When Se substituting for N (site 1 of 3) in BaHfWN4 in P21/m (1 in 16) is calculated with r2SCAN meta-GGA, the length of lattice vector a is 5.858 angstrom, the b-axis length is 5.856 angstrom, the unit-cell parameter c is 7.376 angstrom, the average distance from the dopant site to its nearest neighbor is 2.492 angstrom and the lattice volume change on a per-atom basis is 4.091 %.

We ran DFT (PBEsol) on a neutral palladium-site vacancy (site 1 of 5) in tetragonal CrGaPd₁₄ in #123 (32-atom simulation cell) (remark: doubtful) and found that its total spin moment m_s of the cell is 4.559 μB.

We ran DFT-LDA on the (100) surface of Ga3Al2P5 in C2 (17.2 Å film) and found that its E_vac − E_CBM is 3.7 eV.

When AlGeP in P3m1 is calculated with PET-OMAD-S+D3(BJ) (machine-learned potential), the C44 is 36.54 GPa, the ν_VRH is 0.277, the empirical Vickers hardness estimate is 6.335 GPa, the v_L (polycrystal) is 6.234 km s⁻¹, the transverse elastic wave velocity in the polycrystal is 3.465 km s⁻¹ and the elastic Debye temperature θ_D is 418.5 K.